DFT results

wurtzite GaAs(11-20) surface (No. 186), 4.1 Å thick; RPBE; ionization potential (IP): 5.29 eV [experimental value: GaAs (F-43m): ionisation energy 5.56 eV]
rhombohedral Al4P3Sb(11-20) surface (No. 160), 4.0 Å thick; GGA-PBEsol; ionization potential (IP): 5.74 eV
tetragonal Al5P4As(100) surface (No. 82), 4.4 Å thick; GGA-PBEsol; ionization potential (IP): 5.18 eV
rhombohedral Zn2STe(11-20) surface (No. 160), 4.1 Å thick; GGA-PBE; ionization potential (IP): 5.77 eV